Computed values

* amorphous In-Ga-Zn oxide (In:Ga:Zn = 5:1:3), O atom (bonded to 3 In and 1 Zn; 3.78 Å from the defect) at interstitial H (charge -1; as H on metal; nearest metals In at 1.8 Å, In at 2.1 Å, Zn at 2.3 Å, In at 3.2 Å and In at 3.3 Å): LAK on r²SCAN geometries (remark: such values missed their lab check; a learned potential made the glass; usually not the lowest form at this charge; includes a lasting rearrangement of the glass) quadrupole coupling C_Q of ¹⁷O 1.54 MHz
* amorphous In-Ga-Zn-O (In:Ga:Zn = 2:2:1), O atom (bonded to 1 In, 1 Ga and 2 Zn at 1.87 to 2.21 Å), non-defective cell, melt-quench realization 1: DFT (r2SCAN) (remark: such values missed their lab check; a learned potential made the glass) quadrupole coupling C_Q of ¹⁷O 3.35 MHz, field-gradient asymmetry η 0.39